Calculated properties

amorphous InGaZnO$_4$ cooled from the melt at 3 K/ps, O atom (bonded to 2 Ga and 1 Zn; 3.08 Å from the defect) at an O vacancy (charge +2; the missing O was bonded to 1 In, 2 Ga and 1 Zn; nearest metals In at 2.2 Å, Zn at 2.4 Å, Ga at 2.5 Å, Ga at 2.8 Å and In at 3.1 Å) by LAK on r²SCAN geometries (remark: such values missed their lab check; a learned potential made the glass; the sign means little, as η is near 1) -> NQCC C_Q for ¹⁷O -5.57 MHz